HSE06@PBE run on (010) O3SSr surface (#11), 7.9 Å thick finished: calculated bandgap energy = 5.20 eV
HSE06 hybrid DFT run on (11-20) FeGe2Y surface (#166), 4.0 Å thick (remark: not the ground state) finished: calculated bandgap energy = 0.00 eV
HSE06 hybrid DFT run on (100) Cu2Si2Zr surface (#139), 11.2 Å thick finished: calculated bandgap energy = 0.00 eV
r2SCAN+rVV10 run on ClMnO3Sr2 (#129) finished: calculated bandgap energy = 0.00 eV
HISS run on HfO8W2 (#164), atomically thin sheet, 2-layer finished: calculated bandgap energy = 6.12 eV
HLE16 run on (101) tetragonal O4SrW surface, 4.9 Å thick finished: calculated bandgap energy = 4.93 eV
HSE06 hybrid DFT run on (10-10) MoSiTa surface (#189), 6.0 Å thick finished: calculated bandgap energy = 0.00 eV
DFT (PBEsol) run on (110) AuMoTi2 surface (#123), 6.8 Å thick finished: calculated bandgap energy = 0.00 eV
HSE06 hybrid DFT run on (101) AsCoNb4 surface (#124), 3.9 Å thick finished: calculated bandgap energy = 0.00 eV
PBEsol+SOC run on (100) GaMnNi2 surface (#139), 3.7 Å thick finished: calculated bandgap energy = 0.00 eV; vs experiment: bulk GaMnNi2 (phase not stated): band gap 0 eV (metallic, no gap)
DFT (PBEsol) run on (10-10) MoPd5 surface (#189), 4.1 Å thick finished: calculated bandgap energy = 0.00 eV
r2SCAN meta-GGA run on Pb2Ti3O8 (C2/m), (110) surface, 5.3 Å film finished: calculated bandgap energy = 3.11 eV